Simulation summary

Crystal & System & Method & Remark & Result \\
\hline
gaseous SiH2(OH)2 & name: dihydroxysilane & G0W0@ωB97X-D3(BJ)//ωB97X-D3(BJ) & - & binding energy of the occupied level numbered 7 from the HOMO, degenerate sets counted once 18.2 eV; binding energy of the occupied level numbered 8 from the HOMO, degenerate sets counted once 19.7 eV \\
gaseous Al(O2CH)2 & name: bis(formato)aluminium & G0W0@ωB97X-D3(BJ)//ωB97X-D3(BJ) & not checked against measurements & binding energy of the occupied level numbered 7 from the HOMO, degenerate sets counted once 16.1 eV; binding energy of the occupied level numbered 8 from the HOMO, degenerate sets counted once 16.5 eV; binding energy of the occupied level numbered 9 from the HOMO, degenerate sets counted once 16.9 eV; binding energy of the occupied level numbered 10 from the HOMO, degenerate sets counted once 17.4 eV; binding energy of the occupied level numbered 11 from the HOMO, degenerate sets counted once 17.9 eV; binding energy of the occupied level numbered 12 from the HOMO, degenerate sets counted once 21.2 eV \\